AuPd2 [Immm]
functional: r²SCAN
bulk modulus B: 174 GPa

V4N3 [I4/mmm], on the lattice of Nb4N3
functional: PBEsol+DMFT
calculated Eg: 0.00 eV

LuIn2S4 [Imma, no. 74]
functional: PBEsol
bulk modulus B: 61 GPa

PdAuCuSn2 [P3m1, no. 156]
functional: r²SCAN
enthalpy of formation: -0.17 eV per atom

ordered MgS0.5Te0.5 [R-3m, no. 166]
functional: r²SCAN
density: 3.977 g cm⁻³
mean NN distance: 2.746 Å
length of lattice vector a: 3.943 Å
unit-cell edge length c: 19.37 Å
mean distance between the magnesium site and the 6 closest atoms: 2.794 Å

TlSbF6 [C2/m]
functional: HSE06
calculated Eg: 5.37 eV

Y6Al2N [Fm-3m, no. 225]
functional: PBEsol
remark: without LO-TO splitting
ω_max(Γ): 423 1/cm

ordered Hf0.5Zr0.5Au4 [P4/m, no. 83]
functional: HSE06
calculated Eg: 0.00 eV

ordered Mg0.75Zn0.25Se [R-3m, no. 166], at 10 gigapascals
functional: RS-DDH
calculated Eg^dir: 2.471 eV

Ta4Mo [R-3m, no. 166], +1.5% strain applied along the [11-20] axis
functional: r²SCAN
volume per atom: 17.6 A^3/atom

KNa2As [R3m]
functional: PBEsol
mean density of states in a window of roughly ±0.2 eV centred on EF: 0.170 states/eV per atom
mean carrier speed at the Fermi energy: 1.403 10⁵ m/s
polycrystalline shear modulus in the Voigt-Reuss-Hill approximation: 8.87 GPa
VRH Young's modulus: 22.00 GPa
single-crystal elastic constant C11: 42.25 GPa
single-crystal elastic constant C12: 14.46 GPa

Ca2MgPAs [Cmc21, no. 36]
functional: r2SCAN+D4
orientationally averaged electronic relative permittivity εr,∞: 7.419
n_avg (long-wavelength limit, mean over directions): 2.724

V6PtGa [Pm-3, no. 200]
functional: PBEsol
enthalpy of formation: -0.35 eV per atom

ordered Cs0.5K0.5HS [Pm, no. 6], -1% isotropic strain within the (100) plane
functional: optB88-vdW
volume per atom: 26.6 A^3/atom

La2Pd2PBiO2 [P4mm, no. 99]
functional: SevenNet-0 (machine-learned potential)
remark: doubtful: it relaxed to a cell whose proportions differ from the given one's by over 8%
enthalpy of formation: -1.81 eV per atom

ZnIn2SnAs4 [I-42m, no. 121], same cell size and shape as ZnIn2SnP4
functional: HISS+SOC
calculated Eg^dir: 1.270 eV

Zr3B4 [Immm, no. 71], same cell size and shape as Nb3B4
functional: r2SCAN+D3(BJ)-ATM
mean density of states in a window of roughly ±0.2 eV centred on EF: 0.387 states/eV per atom

Ba2Ag2In [Immm, no. 71]
functional: PBEsol
polycrystalline longitudinal sound velocity: 2.912 km/s
transverse wave speed cT in a polycrystalline solid: 1.512 km/s
Debye temperature from elastic constants: 162.4 K

MgGa2SeSTe2 [P1, no. 1]
functional: r²SCAN
density: 4.456 g cm⁻³
mean NN distance: 2.439 Å
length of lattice vector a: 5.872 Å
cell length b: 6.106 Å
unit-cell edge length c: 6.884 Å
mean distance between the gallium site and the 4 closest atoms: 2.494 Å

yttrium dialuminide [P6/mmm, no. 191], -1% isotropic strain within the (0001) plane
functional: HSE06
mean density of states in a window of roughly ±0.2 eV centred on EF: 0.335 states/eV per atom
mean carrier speed at the Fermi energy: 7.077 10⁵ m/s
⟨σ∥⟩ (tension positive): -2.041 GPa

La4Pd3O8 [I4/mmm, no. 139]
functional: PBEsol
remark: without LO-TO splitting
ω_max(Γ): 600 1/cm

silicon
functional: r2SCAN0
calculated Eg: 1.88 eV
expt.: band gap 1.1 eV (diamond structure, 0 K)

KNaHfF6 [P312, no. 149]
functional: PBEsol
average electron effective mass: 0.62 m_e

ordered Mg0.25Cd0.25Zn0.5O [Cmmm, no. 65], [010], [001] shear strain component = +2.25%
functional: PBEsol
remark: without LO-TO splitting
ω_max(Γ): 541 1/cm

GeSc2Te4 [R3m, no. 160]
functional: rVV10
lowest optical-branch frequency at the BZ center (negative for an imaginary mode): 27.52 1/cm

Mg3Y6Cu2Ni [Cmmm, no. 65], -1% isotropic strain within the (010) plane
functional: r²SCAN
length of lattice vector a: 4.870 Å
cell length b: 14.89 Å
unit-cell edge length c: 7.899 Å
density: 4.593 g cm⁻³
mean NN distance: 3.040 Å
distance from nickel to the closest atom in its first coordination shell: 2.924 Å

BeAlGaTe3Se [P1, no. 1]
functional: HSE06
density: 4.946 g cm⁻³
mean NN distance: 2.404 Å
length of lattice vector a: 5.744 Å
cell length b: 5.752 Å
unit-cell edge length c: 7.014 Å
mean interatomic distance between aluminum and its 4 nearest neighbouring atoms: 2.569 Å

Pb2SnSe2Te [P-3m1, no. 164], (10-10) in-plane biaxial strain of +4.5%, no out-of-plane cell relaxation
functional: HISS
calculated Eg^dir: 0.895 eV
strain-induced change in total energy: 40.62 meV atom⁻¹
⟨σ∥⟩ (tension positive): 4.338 GPa

ordered TiPtGe0.5Si0.5 [P-4m2, no. 115], (001) in-plane biaxial strain of +2.4%, no out-of-plane cell relaxation
functional: r²SCAN
mean NN distance: 2.592 Å
distance from germanium to the closest atom in its first coordination shell: 2.625 Å
longest Ge bond length in the first coordination shell: 2.625 Å

TiNbGeC [P-3m1, no. 164]
functional: r²SCAN
volume per atom: 13.9 A^3/atom

wurtzite indium phosphide [P63mc, no. 186]
functional: PBEsol
lowest optical-branch frequency at the BZ center (negative for an imaginary mode): 49.89 1/cm

MgHf3O4 [Pm-3m, no. 221]
functional: HISS
remark: without LO-TO splitting
ω_max(Γ): 421 1/cm